Computed values

r2SCAN+rVV10 run on AgCu2TaSe4 (P-42m), at 600 K finished: κ_lat (a axis) = 2.0 W m-1 K-1, κ_lat (b axis) = 2.0 W m-1 K-1, c-axis lattice thermal conductivity = 1.3 W m-1 K-1
DFT (r2SCAN) run on Zr2FePdBi2 (I-42d) finished: r.m.s. amplitude of thermal vibration of Zr along the c-axis at T = 298 K = 0.072 Å, Zr RMS displacement ⊥ c at 298 K = 0.073 Å, r.m.s. amplitude of thermal vibration of Fe along the c-axis at T = 298 K = 0.071 Å, Fe RMS displacement ⊥ c at 298 K = 0.073 Å, r.m.s. amplitude of thermal vibration of Pd along the c-axis at T = 298 K = 0.073 Å, Pd RMS displacement ⊥ c at 298 K = 0.072 Å
DFT (r2SCAN) run on tetragonal Sr2Au3ZnGe4 (P-4m2) finished: superconducting critical temperature Tc at μ* = 0.10 = 2.1 K, superconducting critical temperature Tc at μ* = 0.16 = 0.91 K
r2SCAN with spin–orbit coupling run on KSbB2O6 (Cc), holes (remark: The holes are so heavy that they may hop rather than move in bands, which the calculation assumes) finished: Seebeck coefficient at room temperature and a carrier concentration of 1e+18 cm⁻³ = 708 uV/K, Seebeck coefficient at room temperature and a carrier concentration of 1e+19 cm⁻³ = 510 uV/K, Seebeck coefficient at room temperature and a carrier concentration of 1e+20 cm⁻³ = 314 uV/K, Seebeck coefficient at room temperature and a carrier concentration of 1e+21 cm⁻³ = 133 uV/K
HSE06 with spin–orbit coupling run on rhombohedral CaHf(BO3)2 (R-3), positive charge carriers (holes) finished: peak thermoelectric power factor per relaxation time at room temperature = 21 ×10¹⁰ W/(m K² s), peak thermoelectric power factor per relaxation time at 600 K = 33 ×10¹⁰ W/(m K² s), peak thermoelectric power factor per relaxation time at 900 K = 35 ×10¹⁰ W/(m K² s)
DFT (r2SCAN) run on BiGeSbO6 (P312) finished: conduction-band Fröhlich electron–phonon coupling constant = 1.90, conduction-band polaron binding energy = 110 meV, polaronic electron mass = 0.63 mₑ, Fröhlich electron-phonon coupling parameter for holes = 2.29, Eb (hole polaron) = 134 meV, hole polaron effective mass = 1.0 mₑ
DFT (r2SCAN) run on trigonal Ag3O (P-31m) finished: r.m.s. amplitude of thermal vibration of Ag along the c-axis at T = 298 K = 0.101 Å, Ag RMS displacement ⊥ c at 298 K = 0.106 Å, r.m.s. amplitude of thermal vibration of O along the c-axis at T = 298 K = 0.114 Å, O RMS displacement ⊥ c at 298 K = 0.105 Å
DFT (r2SCAN) run on Ca2Nb2O7 (C2/m), at 600 K finished: κ_lat (a axis) = 3.1 W m-1 K-1, κ_lat (b axis) = 2.2 W m-1 K-1, c-axis lattice thermal conductivity = 2.5 W m-1 K-1
DFT (r2SCAN) run on InNbTeO5(TeO3) (Pca21), at 600 K finished: median group velocity vg of the heat carriers in the direction of maximum thermal conductivity = 1.7 km/s, median lifetime of phonons carrying heat along the best-conducting direction = 1.0 ps
r2SCAN with spin–orbit coupling run on monoclinic Sr5SnSe6 (C2/m), positive charge carriers (holes) finished: peak thermoelectric power factor per relaxation time at room temperature = 13 ×10¹⁰ W/(m K² s), peak thermoelectric power factor per relaxation time at 600 K = 15 ×10¹⁰ W/(m K² s), peak thermoelectric power factor per relaxation time at 900 K = 13 ×10¹⁰ W/(m K² s)
r2SCAN+rVV10 run on RuOCl2 (Immm) finished: energy above the convex hull = 0.0 meV/atom, E_coh = 4.03 eV atom⁻¹, volumetric mass density = 4.30 g/cm³
DFT (r2SCAN) run on Mn4P6N12S (I-43m) finished: magnetic moment = 0.00 μ_B/atom
DFT (r2SCAN) run on monoclinic Na3Al(HPO4)(PO4)(OH) (C2/m) (remark: without LO-TO splitting) finished: highest-frequency Γ mode without LO–TO splitting = 3775 1/cm
r2SCAN and HSE06 run on BaCuO2 (Cmcm) finished: frequency of the highest polar LO mode = 546 1/cm
HSE06 with spin–orbit coupling run on monoclinic ordered AgBSe1.5S0.5 (C2), positive charge carriers (holes) finished: peak thermoelectric power factor per relaxation time at room temperature = 24 ×10¹⁰ W/(m K² s), peak thermoelectric power factor per relaxation time at 600 K = 59 ×10¹⁰ W/(m K² s), peak thermoelectric power factor per relaxation time at 900 K = 85 ×10¹⁰ W/(m K² s)
r2SCAN with spin–orbit coupling run on Gd2S3-type Sc2O3 (Pnma), electrons as charge carriers finished: peak thermoelectric power factor per relaxation time at room temperature = 3.8 ×10¹⁰ W/(m K² s), peak thermoelectric power factor per relaxation time at 600 K = 10 ×10¹⁰ W/(m K² s), peak thermoelectric power factor per relaxation time at 900 K = 18 ×10¹⁰ W/(m K² s)
HSE06 with spin–orbit coupling run on orthorhombic PbZrO3 (Amm2), electrons as charge carriers finished: Seebeck coefficient at 600 K and a carrier concentration of 1e+18 cm⁻³ = -526 uV/K, Seebeck coefficient at 600 K and a carrier concentration of 1e+19 cm⁻³ = -329 uV/K, Seebeck coefficient at 600 K and a carrier concentration of 1e+20 cm⁻³ = -148 uV/K, Seebeck coefficient at 600 K and a carrier concentration of 1e+21 cm⁻³ = -45 uV/K
r2SCAN and r2SCAN+rVV10 run on Sn(BF4)F (Cc) finished: frequency of the highest polar LO mode = 1213 1/cm
DFT (r2SCAN) run on CaCu3O4 (Cmmm), at 300 K finished: cutoff frequency for 50% of the phonon heat transport = 87 1/cm, cutoff frequency for 90% of the phonon heat transport = 247 1/cm
DFT (r2SCAN) run on monoclinic Ca4O(PO4)2 (P21) finished: spontaneous polarization = 9.9 μC/cm², switching energy barrier ΔE (upper limit) = 9.7 meV/atom, upper bound on the polar well depth = 8.2 meV/atom, intrinsic coercive field Ec (upper bound) = 26.3 MV/cm, total-energy difference E(nonpolar reference) − E(polar) = 9.7 meV/atom
DFT (r2SCAN) run on HfZrON2 (I4mm), at 300 K finished: κL along a in a single 100 nm grain = 11 W m-1 K-1, lattice thermal conductivity along the b axis within a single 100 nm grain = 11 W m-1 K-1, grain-interior phonon thermal conductivity parallel to c at 100 nm grain size = 7.6 W m-1 K-1
DFT (r2SCAN) run on hexagonal BaYbSi4N7 (P63mc), T/K = 300 finished: median mean free path of heat-carrying phonons = 160 nm, median group velocity of heat-carrying phonons = 3.9 km/s, τ_median of heat-conducting phonons = 31 ps
DFT (r2SCAN) run on tetragonal V4Co5Sb5 (I-4), T/K = 600 finished: κ_lat (a axis) = 5.7 W m-1 K-1, κ_lat (b axis) = 5.7 W m-1 K-1, c-axis lattice thermal conductivity = 6.5 W m-1 K-1
r2SCAN with spin–orbit coupling run on orthorhombic Nd4O4Se3 (Amm2) finished: undoped conductivity σ along lattice vector a divided by scattering time τ at 900 K = 0.0013 ×10¹⁸ per Ω m s, intrinsic b-axis conductivity normalised by the relaxation time τ at 900 K = 0.00012 ×10¹⁸ per Ω m s, σcc/τ at zero doping and T = 900 K = 2e-05 ×10¹⁸ per Ω m s